Bi4CuLa2 (space group P-4m2) by r2SCAN+rVV10 → enthalpy of formation -0.8 eV per atom
AlZnON (space group Pmc21) by a fit to the RPA's screening (on r2SCAN's bands) → range-separation parameter of the model dielectric function 1.40 Å⁻¹